Calculated properties

substrate-free HfO<sub>2</sub> film with a thickness of 5 cation layers, cut parallel to the (111) plane of the polar Pca21 crystal, c as the polar axis, 4 surface oxygen exchanged one-for-one for NH on each side per 45 Å² cell; one-shot HSE06 on r2SCAN+rVV10 orbitals and geometries (remark: not checked against measurements; sensitive to the arrangement of H); ionisation potential shift relative to the clean slab (measured from the bulk valence band maximum, averaged over the two faces): -1.79 eV
a free-standing (100) film of 6 cation layers cut from monoclinic (P21/c) ZrO2, with 2 H2O taken up on each face per 28 Å² cell; one-shot HSE06 on r2SCAN+rVV10 orbitals and geometries (remark: not checked against measurements; sensitive to the arrangement of H); ionisation potential shift relative to the clean slab (measured from the bulk valence band maximum, averaged over the two faces): -0.99 eV
substrate-free Hf<sub>0.5</sub>Zr<sub>0.5</sub>O<sub>2</sub> film with a thickness of 8 cation layers, cut parallel to the (101) plane of the polar Pca21 crystal, polar along c, Hf and Zr ordered in alternate layers, after adsorption of 5 H<sub>2</sub>O on each face of the 37 Å² cell; one-shot HSE06 on r2SCAN+rVV10 orbitals and geometries (remark: not checked against measurements; some molecules are loosely bound and turn easily; sensitive to the arrangement of H); ionisation potential shift relative to the clean slab (measured from the bulk valence band maximum, averaged over the two faces): -0.18 eV